Calculated properties

We ran HSE06 on F on O's site next to Ti on Hf's site in HfSiO4 (I41/amd) (charge 0, spin 1/2, about Cs symmetry, nucleus: Hf with 8 O at 2.11 to 2.27 Å, 3.57 Å from the atom with the most spin) (remark: hardly checked against measurements for such a metal; the isotropic part lacks core polarization) and found that its ¹⁷⁷Hf Fermi contact hyperfine interaction is 8.93 MHz and its ¹⁷⁷Hf dipolar HFC A_dip (A∥ = A_iso + 2A_dip) is 0.44 MHz.
When Ba on Hf's site next to a vacancy of O in monoclinic HfO2 (P21/c) (charge -3, spin 1/2, on the O site with 3 Hf at a mean 2.08 Å, about C1 symmetry, nucleus: Hf with 6 O at 2.15 to 2.41 Å, with the most spin) is calculated with r2SCAN on HSE06 geometries (remark: hardly checked against measurements for such a metal; the orbital term is left out, and may be large; the isotropic part lacks core polarization), the ¹⁷⁷Hf Fermi contact hyperfine interaction is 167 MHz and the ¹⁷⁷Hf dipolar HFC A_dip (A∥ = A_iso + 2A_dip) is -8.07 MHz.
When the W_Hf–Al_Zr complex in hafnium zirconate (Pc, monoclinic) (polar orthorhombic phase, Hf and Zr in alternate (001) planes, charge 0, spin 1/2, about C1 symmetry, nucleus: Hf with 7 O at 2.03 to 2.35 Å, 3.51 Å from the atom with the most spin) is calculated with r2SCAN on HSE06 geometries (remark: hardly checked against measurements for such a metal; the isotropic part lacks core polarization), the ¹⁷⁷Hf Fermi contact hyperfine interaction is 17.2 MHz and the ¹⁷⁷Hf dipolar HFC A_dip (A∥ = A_iso + 2A_dip) is 0.73 MHz.
When Hf on Ga's site next to interstitial O in beta-Ga2O3 (C2/m) (charge 0, spin 1/2, on the Ga site with 6 O at a mean 2.00 Å, about C1 symmetry, nucleus: Hf with 7 O at 2.04 to 2.22 Å, part of the defect, 2.08 Å from the atom with the most spin) is calculated with r2SCAN on HSE06 geometries (remark: this charge is never the stable one; the isotropic part lacks core polarization), the ¹⁷⁷Hf Fermi contact hyperfine interaction is -26.4 MHz and the ¹⁷⁷Hf dipolar HFC A_dip (A∥ = A_iso + 2A_dip) is -0.71 MHz.
When the Oᵢ–Hf_Al complex in α-aluminum(III) oxide (charge 0, spin 1/2, about C1 symmetry, nucleus: Hf with 7 O at 2.00 to 2.21 Å, part of the defect, 3.8 Å from the atom with the most spin) is calculated with HSE06 (remark: this charge is never the stable one; the isotropic part lacks core polarization), the ¹⁷⁷Hf Fermi contact hyperfine interaction is 22.8 MHz and the ¹⁷⁷Hf dipolar HFC A_dip (A∥ = A_iso + 2A_dip) is 4.00 MHz.